Calculations on amorphous Zn0.51In0.22Ga0.18W0.09Ox with r2SCAN with HSE06's shift (remark: a learned potential made the glass) yield a refractive index at 633 nm of 2.014.
With r2SCAN with HSE06's shift, we obtain for amorphous Si0.419C0.378N0.203:H (26 at.% H, mass density 2.413 g cm⁻³) (remark: a learned potential made the glass; this method failed a lab check: refractive index) a refractive index at 633 nm of 2.306.
With r2SCAN with HSE06's shift, we obtain for amorphous In0.32Zn0.29Sn0.28Zr0.11Ox (remark: a learned potential made the glass) a refractive index at 633 nm of 2.086.
With r2SCAN with HSE06's shift, we obtain for amorphous B0.638N0.362:H (6 at.% H, mass density 2.889 g cm⁻³) (remark: a learned potential made the glass; this method failed a lab check: refractive index) a refractive index at 633 nm of 2.714.